PtRhSi [F-43m]; DFT (r2SCAN); density 12.20 g/cm3; avg. NN distance rNN 2.434 Å; unit-cell parameter a 5.620 Å; average Rh-site bond length (4 nearest neighbors) 2.434 Å